Simulation summary

PdSi (Pnma), free-standing 0.87 nm diameter [010] nanowire, 14 atoms per repeat, as Pd7Si7 / RPBE on rescaled r²SCAN geometries (remark: not checked against measurements) / excess energy over the bulk crystal (0 K): 0.595 eV/atom / excess energy per nominal surface area (0 K): 1.38 J/m²
fluorinated rutile GeO2(110) surface (5.6 terminal and 5.6 bridging F per nm²) after adsorption of 3.7 HF per nm², surface area of 1.07 nm² per cell / r²SCAN+rVV10 (remark: a rebuilt layer, which a real surface needn't reach; from a provisional projection; sensitive to the slab's thickness) / mean F-Ge ICOHP (added F bonded to 1 Ge): -8.13 eV / mean F-Ge bond order ICOBI (added F bonded to 1 Ge): 0.73
CO on hydroxylated α-Al2O3(1-102) (4.1 terminal OH, 4.1 bridging OH per nm²), molecularly adsorbed at 0.82 per nm² / RPBE-D3//r²SCAN+rVV10 (remark: not checked against measurements) / adsorption energy (negative if bound): -0.63 eV
diamond cubic silicon (Fd-3m), complex formed by an O interstitial defect and a substitutional In impurity, total magnetization (μB): 0 for q = +1, 1 for q = 0 / DFT-r2SCAN (remark: one charge would lose its carrier to a band; this method missed its lab check) / transition level above valence band (+1/0): -0.08 eV / transition level below conduction band (+1/0): 0.86 eV
oxidative addition reaction RuCl4 + N2H4 → Ru(NH2)2Cl4 in the gas phase / ωB97M-V//ωB97X-D3(BJ) (remark: this method missed its lab check on activation energies; a ground state's spin is unsure; spin-contaminated) / transition-state enthalpy at 298 K (relative to the separated reactants, triplet path, step 2 of 2): 59.3 kJ/mol
amorphous Si3N4 with 4.3 F and 4.3 NH per nm², etch step (*N)SiF3 + Cl(g) → *N• + SiClF3(g) (Cl• breaking the last Si-N back bond, from the Si side; once the site has reacted with 2 HF), initial bond lengths at one Si site: Si–F 1.57, 1.58, 1.58 Å, Si–N 1.67 Å, cell area 1.16 nm² / HSE06-D3(BJ)//r²SCAN+rVV10 (remark: this method missed its lab check on barriers; a higher saddle may lie on the way; its edge-sharing tetrahedra may be unusually reactive; one patch of a glass that a learned potential made; one site of one small amorphous model; semilocal DFT tends to lower or remove radicals' barriers; the surface is metastable, as it has a lower form) / activation barrier (from the adsorbed state): 1.21 eV / overall barrier (largest rise from any state to a later one, desorption included): 1.67 eV
clean Al(111), ordered monolayer of the thiol C11H22S (R-SH → RS* + ½ H2, R = undec-10-enyl) / rev-vdW-DF2 (remark: not checked against measurements; a thicker slab binds a little more weakly; a small difference, which magnifies errors) / reaction energy per added molecule (on going from 3.63 to 4.15 per nm², negative if favourable): -1.9 eV / reaction energy per added molecule (on going from 4.15 to 4.84 per nm², negative if favourable): -1.4 eV
adsorbate-free cubic-phase TaN(100) with structural distortion, C atom (bonded to 3 H and Al, and to Ta of the surface) of intact adsorbed AlMe2Cl, surface coverage 0.65 nm⁻² / r²SCAN+rVV10 (remark: the thin slab distorts; the surface is metastable, as it has a lower form) / bond length C-H: 1.10 Å / bond length C-Al: 2.01 Å / bond length C-Ta (to the surface): 2.61 Å / height above the adsorbate-free surface's top heavy atom: 2.0 Å
α-gallium nitride, complex formed by a Zn atom occupying a Ga lattice site and a Fe atom occupying a Ga lattice site, charge 0, spin 2, about C1 symmetry, nucleus: Ga with 4 N at 1.94 to 1.97 Å, 3.21 Å from the atom with the most spin / PBEsol on HSE06 geometries / quadrupole coupling eQVzz/h of ⁶⁹Ga: 9.09 MHz / net spin on the atom (in its Voronoi cell): 0.014 electrons
clean NiAl(110), C atom (bonded to 3 H and N; one of 4 alike) of intact adsorbed SiMe2(NMe2)2, surface coverage 1.08 nm⁻² / PBEsol ΔSCF on r²SCAN+rVV10 geometries (remark: not checked against measurements; the hole is probably overscreened in this small cell) / core-level C 1s binding-energy shift (relative to C bonded to 3 H and N in gaseous SiMe2(NMe2)2, after adding the adsorbate-free surface's work function): -0.16 eV
CCOH* dissociation to CCO* + H* at the (100) surface of iridium / rev-vdW-DF2 / O-H distance in the transition state (breaking bond): 1.37 Å / magnitude of the transition state's imaginary frequency (rigid slab): 1603 cm-1 / net Bader charge on the adsorbate in the transition state: -0.44 e / zero-point correction to the forward barrier: -0.22 eV
isolated slab with 8 metal-atom layers built from bulk non-polar Pbcn Hf0.5Zr0.5O2 in the (101) orientation, indices in the a, b, c = 4.9, 5.7, 5.2 Å setting, Hf/Zr alternating plane by plane, after adsorption of 2 H2O per side per 41 Å² cell / r²SCAN+rVV10 (remark: not checked against measurements; it may have no barrier to the lower form; sensitive to the arrangement of H; only metastable) / magnitude of the difference between its faces' vacuum levels: 0.12 eV
hydroxylated bixbyite In2O3(111), with 3.4 bridging OH per nm², reaction O-SnMe(NMe2)2* + H2O → O-SnMe(NMe2)(OH)* + HNMe2 (co-reactant's ligand exchange; following O-H* + SnMe(NMe2)3 → O-SnMe(NMe2)2* + HNMe2; the grafted Sn is bonded to one O of the surface), 1.78 nm² cell / r²SCAN+rVV10 / length of the new Sn-O bond in the product: 1.99 Å / length of the new H-O bond in the product: 0.97 Å
bare Cu(111), surface Cu atom (bonded to 9 Cu, and to Sb of the adsorbate; level with the adsorbate-free surface's top heavy atom) beside reacted SbH3 (split into H2Sb (on Cu) and H (on Cu)), coverage 1.14 per nm² / r²SCAN ΔSCF on r²SCAN+rVV10 geometries (remark: its lab check passed, but had no case like this; other products may be lower) / core-level Cu 2p3/2 binding energy (from the Fermi level, calibrated to one measured line): 932.91 eV / core-level Cu 2p3/2 binding-energy shift (relative to the substrate's own line): 0.10 eV / initial-state part of the Cu 2p3/2 shift (relative to the substrate's own line): 0.16 eV / final-state (screening) part of the Cu 2p3/2 shift (relative to the substrate's own line): -0.06 eV
substitutional F at the O site in a-InGaZnO with In:Ga:Zn = 1:3:6, where the host O had one 1.79 Å bond to Ga and two bonds to Zn of 1.90 and 2.00 Å / DFT-r2SCAN (remark: a learned potential made the glass; not checked against measurements; one site in one model; may include the glass's own relaxation; a lower form of another sort isn't counted) / Fermi level, counted upwards from the conduction band minimum, at which the ion takes two electrons and parts into a neutral O vacancy and a distant ion (charge +1): 0.32 eV
zinc-blende GaP (F-43m), Os on Ga's site, net spin 1 μB at charge 0 and 2 μB at charge -1 / DD-r²SCAN (remark: the spin is unsure; such values missed their lab check) / vertical emission energy if radiative (electron capture at charge 0): 0.64 eV / vertical photoionization energy (electron release from charge -1): 0.99 eV / vertical emission energy if radiative (hole capture at charge -1): 1.37 eV / vertical photoionization energy (hole release from charge 0): 1.71 eV
rock-salt magnesium oxide, N atom occupying an O lattice site, total magnetization (μB): 2 for q = +1, 1 for q = 0 / HISS (remark: such values missed their lab check) / vertical emission energy if radiative (electron capture at charge +1): 4.80 eV / vertical photoionization energy (electron release from charge 0): 7.47 eV / vertical emission energy if radiative (hole capture at charge 0): 0.34 eV / vertical photoionization energy (hole release from charge +1): 3.01 eV
cubic AlOs (Pm-3m), freestanding nanowire (growth direction [110], diameter 0.8 nm), 16 atoms per unit cell, composition Al8Os8 / PBEsol on rescaled r²SCAN geometries (remark: not checked against measurements; partly reconstructed from the ideal cut) / excess energy over the bulk crystal (0 K): 1.208 eV/atom / excess energy per nominal surface area (0 K): 2.90 J/m²
a-SiC:H with 42 at.% H (modeled as Si40C44H60), reaction Si-CH3 + CH3OH → Si-OCH3 + CH4 of one molecule with one Si-CH3 bond, transition state, typical 1.86 Å bond, attacked Si [4 C], leaving C [3 H, 1 Si, 107°, 113° and 114° to the bond] / r²SCAN+rVV10 (remark: the glass is a bond-switching model) / Bader charge of the attacked Si: 2.66 e / Bader charge of the leaving C: -0.51 e / Bader charge of the molecule's O: -1.28 e / Bader charge of the transferred H: 0.52 e
the reaction RhCl(CO)2* → Rh(CO)2* + Cl* on Rh(211) precovered with 7.5 O per nm², 1.07 nm² cell / rev-vdW-DF2 (remark: the barrier may be too high, as the path starts above the reactants' lowest state; the layer rearranges into a higher form than its reference, and a lower one may exist) / Rh-Cl distance in the transition state (breaking bond): 3.06 Å / magnitude of the transition state's imaginary frequency (rigid slab): 19 cm-1 / net Bader charge on the adsorbate in the transition state: -0.32 e / zero-point correction to the forward barrier: -0.02 eV
amorphous InGaZnO4 capped with amorphous SiO2 (model no. 2), added F atom (bonded to 1 Si at 1.58 Å; 1.5 Å into the amorphous SiO2 from the interface) at an O vacancy with added 2 F (charge 0; at the interface) in a stack / DFT-HSE06 (remark: one small model of the interface) / intrinsic-atomic-orbital (IAO) charge of F (ground state): -0.53 e
rutile titanium dioxide, Pd atom occupying a Ti lattice site, charge -2, spin 1, about D2h symmetry, nucleus: Ti with 6 O at 1.86 to 2.01 Å, 2.93 Å from the atom with the most spin, mean of 2 alike / r²SCAN on HSE06 geometries / net spin on the atom (in its Voronoi cell): 0.001 electrons
reaction AlH3(N(CH3)3)* → AlH3* + N(CH3)3* on Al-terminated RuAl(100) precovered with 1.9 dmbd per nm², 1.61 nm² cell, dmbd: 2,3-dimethylbutadiene / harmonic transition-state theory on RPBE//rev-vdW-DF2 (remark: only an estimate, as no saddle converged; may be too fast, as any rise to the separated fragments isn't counted) / log10 of the forward rate constant in s⁻¹ (200 °C): 9.1 / log10 of the forward rate constant in s⁻¹ (300 °C): 10.0 / log10 of the forward rate constant in s⁻¹ (400 °C): 10.6 / log10 of the reaction probability per collision from the gas (300 °C, if the layer doesn't block it): -0.8
tetragonal rutile tin dioxide, Mn atom occupying a Sn lattice site, neutral defect with 3 unpaired electrons / DFT-r2SCAN / distance from Mn to O (the 4 nearest O): 1.94 Å / stretching force constant between Mn and O (the 4 nearest O): 4.3 eV/Å² / distance from Mn to O (the 5th to 6th nearest O): 1.96 Å / stretching force constant between Mn and O (the 5th to 6th nearest O): 2.9 eV/Å²
Si3Ge:B (P-4m2, [B] = 3.8×10²⁰ cm⁻³, 1.04% of Si sites), ordered alloy, periodic array of neutral dopants, site next to 4 Si, undoped r2SCAN lattice, site symmetry -42m, no SOC / TASK on r²SCAN geometries (remark: not checked against measurements; another form is close in energy, and other methods may prefer it) / number of free holes per dopant: 1
hexagonal molybdenum phosphide (P-6m2), substrate-free layer, 1.13 nm thick, parallel to the (11-20) plane, 7 atomic planes, ordered array of 5.6 F adatoms per nm² on the upper surface, at 300 K, current flow in the [1-100] direction / DFT-r2SCAN (remark: not checked against measurements; magnetic here, unlike the bulk, perhaps spuriously; functionals differ widely on its moments) / ballistic conductance per width (Fermi level shifted by -0.2 eV): 3.94 G₀/nm / ballistic conductance per width (Fermi level shifted by -0.1 eV): 3.52 G₀/nm / ballistic conductance per width (Fermi level shifted by +0.1 eV): 3.09 G₀/nm / ballistic conductance per width (Fermi level shifted by +0.2 eV): 3.14 G₀/nm
a-InGaZnO4 terminated by OH at an areal density of 6.9 nm⁻², band of the antisymmetric deformation of SiH3 bonded to O (mixed with the bend of OH bonded to Ga and In; the higher in wavenumber of 2 such; one mode per cell) at the reacting site after the step O-H* + SiH3(NiPr2) → O-SiH3* + HNiPr2, in-plane cell area of 1.2 nm² / DFT-PBEsol (remark: not checked against measurements; one small patch, and a learned potential made the glass; the product may have lower forms) / infrared intensity (per cell, field normal to the surface): 1.1 km/mol
a-SiO2 terminated by OH at an areal density of 4.1 nm⁻², band of the O-H stretch of OH bonded to Si (2 modes per cell) at the reacting site before the step O-H* + SiMe3(NEt2) → O-SiMe2(NEt2)* + CH4, in-plane cell area of 1.5 nm² / r²SCAN+rVV10 (remark: such values missed their lab check in r2SCAN+rVV10; one small patch, and a learned potential made the glass) / harmonic wavenumber of the band's lowest mode: 3831 cm-1 / harmonic wavenumber of the band's highest mode: 3861 cm-1 / harmonic wavenumber (as seen by a field normal to the surface): 3859 cm-1 / harmonic wavenumber (as seen by a field parallel to the surface): 3835 cm-1
ZrI* dissociation to Zr* + I* on Al-terminated ZrAl3(110) (D0₂₃ structure) / harmonic transition-state theory on rev-vdW-DF2 (remark: this method missed its lab check on barriers) / log10 of the forward rate constant in s⁻¹ (200 °C): 2.0 / log10 of the forward rate constant in s⁻¹ (300 °C): 3.8 / log10 of the forward rate constant in s⁻¹ (400 °C): 5.1 / log10 of the backward rate constant in s⁻¹ (300 °C, per site at unit coverages): 9.3
monoclinic hafnium oxide, complex formed by a W atom occupying a Hf lattice site and a Lu atom occupying a Hf lattice site, charge 0, spin 1/2, about C1 symmetry, nucleus: Lu with 7 O at 2.14 to 2.33 Å, part of the defect, 3.3 Å from the atom with the most spin / DFT-HSE06 (remark: the isotropic part lacks core polarization) / principal ¹⁷⁵Lu hyperfine value (smallest in size): 28.2 MHz / principal ¹⁷⁵Lu hyperfine value (middle in size): 29.0 MHz / principal ¹⁷⁵Lu hyperfine value (largest in size): 33.2 MHz
amorphous In-Zn oxide (In:Zn = 1:5), O atom (of a hydroxyl; neighbours Zn at 2.01 Å (which has 4 O), Zn at 2.08 Å (5 O), In at 2.25 Å (5 O); H at 0.991 Å; 0.99 Å from the defect) at interstitial H (charge +1; as a hydroxyl; nearest metals Zn at 2.4 Å, In at 2.8 Å, Zn at 2.8 Å, Zn at 2.8 Å and In at 2.9 Å) / LAK with a full core hole on r²SCAN geometries (remark: such values missed their lab check; a learned potential made the glass; includes a lasting rearrangement of the glass) / shift of the onset of the O K-edge absorption (relative to the same atom without the defect): 1.69 eV / shift of the centroid of the O K-edge absorption (relative to the same atom without the defect): 1.15 eV
Si2N2O (amorphous), reaction Si-O + CH3OH → Si-OCH3 + H-O of one molecule with one Si-O bond, average of 3 typical bonds / r²SCAN+rVV10 (remark: barely checked against measurements; a learned potential made the glass; probably about 0.2 eV too low, to judge by coupled cluster on molecules; at some sites the attacked bond doesn't fully break; at some sites a higher saddle may lie on the way; at some sites it includes the molecule's move from another atom, where it may react more easily) / activation barrier (from the molecule's lowest state beside the bond): 2.26 eV